DFT results

In5N2PAs2 [R3m, No. 160] by HSE03 -> DOS near E_F (about ±0.2 eV) 0.070 states/eV per atom
Sc3PTe2 [I4/mmm], on the lattice of In3PTe2 by DFT-HSE06 -> DOS near E_F (about ±0.2 eV) 0.431 states/eV per atom
TbSF [P4/nmm] by DFT-r2SCAN -> DOS near E_F (about ±0.2 eV) 1.720 states/eV per atom, spin polarization near the Fermi level -100 %, maximum atom-resolved spin moment 5.918 Bohr magnetons
V6SiAs [Pm-3, No. 200] by DFT-r2SCAN -> DOS near E_F (about ±0.2 eV) 1.125 states/eV per atom
PdCuSn2 [Fm-3m, No. 225] by sX-LDA -> DOS near E_F (about ±0.2 eV) 0.395 states/eV per atom, ⟨v_F⟩ 11.57 10⁵ m/s
SrLiSi [P63/mmc] by r2SCAN-L (remark: doubtful) -> DOS near E_F (about ±0.2 eV) 1.229 states/eV per atom
Ta2Te [P4/nmm, No. 129] by optB88-vdW -> DOS near E_F (about ±0.2 eV) 0.676 states/eV per atom
SrCaLa2Pt [P4/mmm] by r2SCAN+SOC -> DOS near E_F (about ±0.2 eV) 1.030 states/eV per atom
In4AlN2Sb3 [R3m] by r2SCAN+D3(BJ)-ATM (remark: doubtful) -> DOS near E_F (about ±0.2 eV) 0.170 states/eV per atom
Hf2Nb2CN2 [Imm2, No. 44] by DFT-PBEsol -> DOS near E_F (about ±0.2 eV) 0.389 states/eV per atom, G_H 144.0 GPa, VRH-averaged elastic modulus E 363.1 GPa, VRH Poisson's ratio 0.261, polycrystalline longitudinal sound velocity 6.373 km s⁻¹, transverse elastic wave velocity in the polycrystal 3.624 km s⁻¹
Cu6InSn [Fm-3m, No. 225] by rev-vdW-DF2 -> DOS near E_F (about ±0.2 eV) 0.284 states/eV per atom
La3CuGe3 [Imm2] by HISS -> DOS near E_F (about ±0.2 eV) 0.705 states/eV per atom
HfRhPtPd [Pmmm, No. 47] by DFT-r2SCAN -> DOS near E_F (about ±0.2 eV) 0.729 states/eV per atom, ⟨v_F⟩ 3.439 10⁵ m/s, Drude ħω_p (rms average over x, y and z) 4.367 eV, directionally averaged resistivity–mean free path product 10.78 10⁻¹⁶ Ω m²
TiV2Au [F-43m, No. 216], lattice parameters set to TiV2Ir values by DFT-r2SCAN -> DOS near E_F (about ±0.2 eV) 1.142 states/eV per atom, ⟨v_F⟩ 2.354 10⁵ m/s, Drude ħω_p (rms average over x, y and z) 3.832 eV, directionally averaged resistivity–mean free path product 8.842 10⁻¹⁶ Ω m²
Sc2CdGa [Fm-3m], on the lattice of Sc2ZnGa by MS2 -> DOS near E_F (about ±0.2 eV) 0.714 states/eV per atom, ⟨v_F⟩ 2.921 10⁵ m/s
Ta2TiW3 [Cmmm, No. 65] by DFT-PBEsol -> DOS near E_F (about ±0.2 eV) 1.009 states/eV per atom, G_H 74.48 GPa, VRH-averaged elastic modulus E 202.7 GPa, Drude ħω_p (rms average over x, y and z) 6.947 eV, directionally averaged resistivity–mean free path product 6.293 10⁻¹⁶ Ω m², VRH Poisson's ratio 0.361
CaInGe [C2/m, No. 12], lattice parameters set to SrInGe values by DFT-PBEsol -> DOS near E_F (about ±0.2 eV) 0.342 states/eV per atom, Drude ħω_p (rms average over x, y and z) 3.539 eV, directionally averaged resistivity–mean free path product 27.73 10⁻¹⁶ Ω m²
TaWSe3Te [P3m1], +1.5% biaxial strain in the (0001) plane by rSCAN -> DOS near E_F (about ±0.2 eV) 0.468 states/eV per atom
Ca2Pd [I4/mcm, No. 140] by BEEF-vdW -> DOS near E_F (about ±0.2 eV) 0.596 states/eV per atom
Ga2Al3P2N3 [R3m] by DFT (LDA) -> DOS near E_F (about ±0.2 eV) 0.074 states/eV per atom
Cd2Al [P-62m, No. 189], lattice parameters set to Ag2Al values by HISS (remark: doubtful: differences from other cells or methods may come from unequal k-meshes, smearings or other settings) -> DOS near E_F (about ±0.2 eV) 0.295 states/eV per atom
TaIrAl [I4mm, No. 107] by r2SCAN+D3(BJ) -> DOS near E_F (about ±0.2 eV) 0.540 states/eV per atom, ⟨v_F⟩ 4.514 10⁵ m/s, Drude ħω_p (rms average over x, y and z) 4.743 eV, free-carrier plasma energy in the ab plane 4.336 eV, c-axis Drude plasma frequency 5.466 eV, directionally averaged resistivity–mean free path product 11.29 10⁻¹⁶ Ω m²
ZrNi4Ag [F-43m], +2.4% biaxial strain in the (001) plane, other dimensions held by MVS -> DOS near E_F (about ±0.2 eV) 0.721 states/eV per atom
IrPd [P-6m2, No. 187] by DFT-PBEsol -> DOS near E_F (about ±0.2 eV) 1.673 states/eV per atom, ⟨v_F⟩ 2.919 10⁵ m/s, G_H 87.71 GPa, VRH-averaged elastic modulus E 239.2 GPa, elastic constant C11 454.6 GPa, elastic constant C12 227.9 GPa